Calculated properties

r²SCAN+rVV10 run on H-terminated Si(001)-(2×1) under −3.0% in-plane strain, neutral P atom on Si's site, slab model with a 2.22 nm² lateral cell finished: average bond length between a P atom in the sixth atomic layer and its host neighbors = 2.31 Å, mean length of the P atom's bonds to the host (in the ninth atomic layer) = 2.31 Å, mean length of the P atom's bonds to the host (in the top atomic layer, without that site's H) = 2.30 Å